Simulation summary

## (011)-oriented MnP-type palladium monosilicide surface
DFT-r2SCAN results
surface formation energy: 1.18 J m-2

## (110)-oriented orthorhombic BaSr2UN4 surface [Fmm2]
DFT-r2SCAN results
surface formation energy: 1.11 J m-2

## La4O4SeS2 [Amm2], (101) surface
DFT-r2SCAN results
surface formation energy: 0.72 J m-2

## (221)-oriented tetragonal TaMo2B2 surface [P4/mbm]
DFT-r2SCAN results
surface formation energy: 2.99 J m-2

## (10-17)-oriented rhombohedral Ti5VFe4 surface [R-3m]
DFT-r2SCAN results
surface formation energy: 2.57 J m-2

## Sr2NbO4 [I4/mmm], (211) surface
DFT-r2SCAN results
surface formation energy: 0.98 J m-2

## (321)-oriented cubic La2Rh3Bi2 surface [I2_13]
r2SCAN+rVV10 results
surface formation energy: 1.04 J m-2

## (0001)-oriented hexagonal Hf2Sn surface [P6_3/mmc]
DFT-r2SCAN results
surface formation energy: 1.66 J m-2

## Y4Pd2InGe4 [C2/m], (001) surface
DFT-r2SCAN results
surface formation energy: 1.30 J m-2

## Ni2Bi3 [R-3c], (0001) surface, no spin
DFT-r2SCAN results
surface formation energy: 0.21 J m-2

## (10-11)-oriented hexagonal Hf2ZnN surface [P6_3/mmc]
r2SCAN+rVV10 results
surface formation energy: 2.00 J m-2

## (332)-oriented CuAl2-type Ta2Ni surface [I4/mcm], non-spin-polarized
DFT-r2SCAN results
surface formation energy: 2.86 J m-2

## (20-1)-oriented monoclinic Mg3ZnGa3 surface [C2/m]
DFT-PBEsol results
surface formation energy: 0.77 J m-2

## (100)-oriented orthorhombic AgHg2BS4 surface [Pmn2_1]
DFT-r2SCAN results
surface formation energy: 0.21 J m-2

## (110)-oriented tetragonal BaAgInSn2 surface [I4mm]
DFT-r2SCAN results
surface formation energy: 0.62 J m-2

## (131)-oriented orthorhombic Sc2Cu3Al5 surface [Cmc2_1]
DFT-r2SCAN results
surface formation energy: 1.66 J m-2